{"formula": "HgCd2PuO6 (mercury cadmium plutonium oxide)", "sg": "No. 1", "xc": "r2SCAN+U", "mean Bader charge on mercury atoms [e]": 1.06, "mean Bader charge on cadmium atoms [e]": 1.34, "mean Bader charge on plutonium atoms [e]": 2.67, "mean Bader charge on oxygen atoms [e]": -1.07}
{"formula": "FrGdPo2", "sg": "R-3m", "xc": "r2SCAN+rVV10", "V/N [Å³ per atom]": 43.0}
{"formula": "Rb2In2B2P4O16(OH)2", "sg": "No. 2", "xc": "r2SCAN shifted to the HSE06 gap", "RI at 589 nm (vibration direction 43° from b)": 1.60, "index of refraction at 589 nm for light polarized 31° from the c-axis": 1.61, "refractive index at 589 nm for light polarized at 43° to a": 1.62}
{"formula": "K2NaUTe4 (potassium sodium uranium telluride)", "sg": "No. 10", "xc": "r2SCAN+rVV10", "mean Bader charge on potassium atoms [e]": 0.79, "mean Bader charge on sodium atoms [e]": 0.85, "mean Bader charge on uranium atoms [e]": 1.79, "mean Bader charge on tellurium atoms [e]": -1.05}
{"formula": "LaScNi4Ga2", "sg": "P-6m2", "xc": "DFT (r2SCAN)", "Ni–Ga nearest-neighbor distance [Å]": 2.43, "Sc–Ni nearest-neighbor distance [Å]": 2.52, "La–Ni nearest-neighbor distance [Å]": 2.97}
{"formula": "La2FeSnO6", "sg": "R-3", "xc": "r2SCAN+U", "m_h* (ab plane) [m_e]": 14, "hole effective mass along the c axis [m_e]": 12}
{"formula": "SrFe2IrO6(O2)", "sg": "No. 2", "xc": "r2SCAN+U", "per-atom electron population of the occupied Fe(3d) states": 5.7, "occupied Fe 3d band center relative to the Fermi level [eV]": -6.39, "per-atom electron population of the occupied Ir(5d) states": 6.0, "occupied Ir 5d band center relative to the Fermi level [eV]": -5.39, "per-atom electron population of the occupied O(2p) states": 4.9, "occupied O 2p band center relative to the Fermi level [eV]": -3.85}
{"formula": "CrFeAs4 (chromium iron arsenide)", "sg": "No. 10", "xc": "DFT (r2SCAN)", "maximum local spin magnetic moment μ_spin within a sphere [μ_B]": 2.51}